Calculated properties

amorphous HfO2 with 6.7 OH per 100 Å² of surface, tetraisopropoxohafnium adsorbed on a full inhibitor layer of acetic acid (bound by AcOH + OH* → C2H3O2* + H2O; 6.7 per nm²), less one molecule per cell,, 1.19 nm² periodic slab model by HSE06-D3(BJ)//r²SCAN+rVV10 (remark: not checked against measurements; a better pose may have been missed; crowded by its periodic images; one patch of a glass that a learned potential made) -> adsorption energy for molecular (undissociated) adsorption, negative if favourable -0.93 eV
bare (0001) face of ruthenium, tricarbonyl(trimethylenemethane)ruthenium adsorbed on a full inhibitor layer of butyl(dimethylamino)dimethylsilane (bound by SiMe2(nBu)(NMe2) → SiC8H20N* + ½ H2; 1.9 per nm²), less one molecule per cell,, 1.57 nm² periodic slab model by rev-vdW-DF2//r²SCAN+rVV10 (remark: not checked against measurements) -> adsorption energy for molecular (undissociated) adsorption, negative if favourable -3.32 eV